Calculated properties

Calculations on P42/nmc-phase HfO2 with 3.12% Mg cation substitution, charge-compensated by vacancies on 1.56% of O sites, plus uncompensated vacancies on another 3.12% of O sites (unstressed, disorder represented by a single Hf31MgO61 quasirandom cell) with r2SCAN+rVV10 (remark: not checked against measurements; the tetragonal cell is distorted, and is tetragonal only on average; the cell is held, and may deform if free; the atoms moved further after the cell was relaxed, which leaves some stress) yield an average high-frequency dielectric constant ε∞ of 4.99.
Calculations on polar orthorhombic (Pca21) HfO2 with Ca on 3.12% of the cation sites and Mo on 3.12% of the cation sites (stress-free, one quasi-random Hf30CaMoO64 cell) with r2SCAN (remark: not checked against measurements) yield an average high-frequency dielectric constant ε∞ of 4.81.
Calculations on Si-doped tetragonal Hf0.75Zr0.25O2 (P42/nmc) with 6.25% of the cation sites substituted (unstressed, disorder represented by a single Hf23Zr7Si2O64 quasirandom cell) with LDA (remark: not checked against measurements; the tetragonal cell is distorted, and is tetragonal only on average; the cell is held, and may deform if free) yield an average high-frequency dielectric constant ε∞ of 5.15.
Calculations on Hf0.5Zr0.5O2:Ba,W (3.12 and 3.12 cat%, respectively) in the monoclinic P21/c phase (unstressed, disorder represented by a single Hf15Zr15BaWO64 quasirandom cell) with PBEsol (remark: not checked against measurements) yield an average high-frequency dielectric constant ε∞ of 5.24.
Calculations on tetragonal (P42/nmc) Hf0.75Zr0.25O2 with Al on 6.25% of the cation sites and compensating vacancies on 1.56% of the O sites (stress-free, one quasi-random Hf23Zr7Al2O63 cell) with HSE06 (remark: not checked against measurements; the tetragonal cell is distorted, and is tetragonal only on average; the cell is held, and may deform if free) yield an average high-frequency dielectric constant ε∞ of 4.40.
Calculations on La/Mo co-substituted Pca2₁ Hf0.5Zr0.5O2 (La on 12.5% of cation sites, Mo on 6.25% of cation sites) (unstressed, disorder represented by a single Hf13Zr13La4Mo2O64 quasirandom cell) with r2SCAN (remark: not checked against measurements) yield an average high-frequency dielectric constant ε∞ of 4.96.
Calculations on monoclinic ZrO2:S (P21/c, S on 1.56% of anion sites) (σ = 0, Zr32O63S supercell) with r2SCAN+rVV10 (remark: not checked against measurements) yield an average high-frequency dielectric constant ε∞ of 5.03.
Calculations on Hf0.5Zr0.5O2:Al,V (9.38 and 9.38 cat%, respectively) in the monoclinic P21/c phase (unstressed, disorder represented by a single Hf13Zr13Al3V3O64 quasirandom cell) with HSE06 (remark: not checked against measurements) yield an average high-frequency dielectric constant ε∞ of 4.46.